Calculated properties

- Cd₄SbAsI₂ (space group I4̄): PET-OMat-S (machine-learned potential) formation energy -0.32 eV per atom